Calculated properties

1. CuAu-ordered CuInS2 in P-4m2, In on S's site: HSE06 E_ZPL (hole capture, initial charge 0) 0.83 eV, dFC (hole capture, initial charge state 0) 0.28 eV, average vibrational quantum for hole capture by a center of charge 0 19 meV, S (Huang–Rhys, lower bound) for h⁺ capture at q = 0 14.6, classical nonradiative hole-trapping barrier (defect charge 0 before capture) 0.27 eV, emission maximum assuming radiative hole capture by a center of charge 0 0.55 eV
2. ordered AlSb₀.₅As₀.₅ in No. 115, Sb_{Al}: DD-RSH-CAM zero-phonon energy for electron capture at a centre of charge +2 0.82 eV, luminescence peak if a centre of charge +2 captures an electron radiatively 0.60 eV
3. sillenite-type Bi₁₂GeO₂₀, Oᵢ: r2SCAN with HSE06 band edges (remark: further charges may be stable) zero-phonon energy for electron capture at a centre of charge 0 2.07 eV, E_rel (e⁻ capture at q = 0) 1.25 eV, avg. phonon energy (e⁻ capture at q = 0) 58 meV, classical electron capture barrier for charge state 0 0.14 eV, luminescence peak if a centre of charge 0 captures an electron radiatively 0.82 eV, FWHM at 300 K of the luminescence from electron capture by a centre of charge 0 0.70 eV
4. C₆H₅K₂NaO₇ in No. 2, F_{O}, Wyck. 2i, x/a = 0.41, y/b = 0.09, z/c = 0.2: r2SCAN+rVV10 with HSE06 band edges (remark: further charges may be stable) zero-phonon energy for electron capture at a centre of charge +1 3.42 eV
5. Sr2YTaO6 in P21/c, W on Ta's site: r2SCAN with HSE06 band edges (remark: further charges may be stable) E_ZPL (hole capture, initial charge 0) 4.21 eV, dFC (hole capture, initial charge state 0) 0.99 eV, average vibrational quantum for hole capture by a center of charge 0 83 meV, emission maximum assuming radiative hole capture by a center of charge 0 3.22 eV, PL band width W(300 K) for hole capture by the 0 state 0.70 eV
6. BaSbO(BO₃) in No. 62, Ba_{Sb}: r2SCAN with HSE06 band edges zero-phonon energy for electron capture at a centre of charge 0 3.63 eV, E_rel (e⁻ capture at q = 0) 1.12 eV, avg. phonon energy (e⁻ capture at q = 0) 39 meV, lower bound to the Huang-Rhys S factor for electron capture at a centre in charge state 0 28.8, classical electron capture barrier for charge state 0 1.41 eV, luminescence peak if a centre of charge 0 captures an electron radiatively 2.51 eV
7. Ba2NH in R-3m, Fe on Ba's site: r2SCAN with HSE06 band edges zero-phonon energy for electron capture at a centre of charge +4 1.05 eV, E_rel (e⁻ capture at q = +4) 0.56 eV, avg. phonon energy (e⁻ capture at q = +4) 72 meV, lower bound to the Huang-Rhys S factor for electron capture at a centre in charge state +4 7.8, classical electron capture barrier for charge state +4 0.11 eV
8. HfO2 in Pca21, Mn on Hf's site: r2SCAN with HSE06 band edges (remark: further charges may be stable) E_ZPL (hole capture, initial charge -2) 3.12 eV, dFC (hole capture, initial charge state -2) 1.19 eV, average vibrational quantum for hole capture by a center of charge -2 55 meV, S (Huang–Rhys, lower bound) for h⁺ capture at q = -2 21.4, classical nonradiative hole-trapping barrier (defect charge -2 before capture) 0.79 eV, emission maximum assuming radiative hole capture by a center of charge -2 1.93 eV
9. zinc-blende GaAs, Ti_{Ga}: HSE06 zero-phonon energy for electron capture at a centre of charge +1 1.04 eV, E_rel (e⁻ capture at q = +1) 0.13 eV, avg. phonon energy (e⁻ capture at q = +1) 28 meV, luminescence peak if a centre of charge +1 captures an electron radiatively 0.91 eV, FWHM at 300 K of the luminescence from electron capture by a centre of charge +1 0.20 eV
10. diamond-cubic Ge in Fd-3m, Cu on Ge's site: HSE06 (remark: further charges may be stable) E_ZPL (hole capture, initial charge -2) 0.50 eV, dFC (hole capture, initial charge state -2) 0.09 eV, average vibrational quantum for hole capture by a center of charge -2 27 meV, emission maximum assuming radiative hole capture by a center of charge -2 0.41 eV, PL band width W(300 K) for hole capture by the -2 state 0.17 eV
11. zinc-blende Ge₀.₅Si₀.₅, Au_{Ge}: HSE06 zero-phonon energy for electron capture at a centre of charge 0 0.64 eV, E_rel (e⁻ capture at q = 0) 0.19 eV, avg. phonon energy (e⁻ capture at q = 0) 32 meV, luminescence peak if a centre of charge 0 captures an electron radiatively 0.45 eV, FWHM at 300 K of the luminescence from electron capture by a centre of charge 0 0.25 eV
12. wolframite-type ScTaO₄, W_{Ta}: r2SCAN with HSE06 band edges E_ZPL (hole capture, initial charge 0) 4.20 eV